DFT results

MgZn₂P₂ [P3̄m1], electrons / r2SCAN with spin–orbit coupling (remark: The undoped crystal's own electrons and holes change the coefficient by 10 μV/K or more up to 10¹⁸ per cm³ at 900 K, and the second set's often at heavier doping and lower temperature too. Those values hang on the gap, and on giving electrons and holes the same relaxation time. r2SCAN usually makes a gap too narrow. HSE06 gives these bands a gap of 1.22 eV) / thermopower at 900 K for a doping level of 1e+18 cm⁻³ -557 μV/K / thermopower at 900 K for a doping level of 1e+19 cm⁻³ -450 μV/K / thermopower at 900 K for a doping level of 1e+20 cm⁻³ -261 μV/K / thermopower at 900 K for a doping level of 1e+21 cm⁻³ -106 μV/K
HgCdTe₂ [R3m], holes / HSE06 with spin–orbit coupling / thermopower at 900 K for a doping level of 1e+18 cm⁻³ -87 μV/K / thermopower at 900 K for a doping level of 1e+19 cm⁻³ 308 μV/K / thermopower at 900 K for a doping level of 1e+20 cm⁻³ 208 μV/K / thermopower at 900 K for a doping level of 1e+21 cm⁻³ 75 μV/K
MgSb₂O₆ [P4₂/mnm], electrons / HSE06 with spin–orbit coupling / thermopower at 900 K for a doping level of 1e+18 cm⁻³ -487 μV/K / thermopower at 900 K for a doping level of 1e+19 cm⁻³ -292 μV/K / thermopower at 900 K for a doping level of 1e+20 cm⁻³ -121 μV/K
La₂PdS₃ [C2/c], electrons / r2SCAN with spin–orbit coupling / thermopower at 900 K for a doping level of 1e+18 cm⁻³ -526 μV/K / thermopower at 900 K for a doping level of 1e+19 cm⁻³ -331 μV/K / thermopower at 900 K for a doping level of 1e+20 cm⁻³ -158 μV/K / thermopower at 900 K for a doping level of 1e+21 cm⁻³ -77 μV/K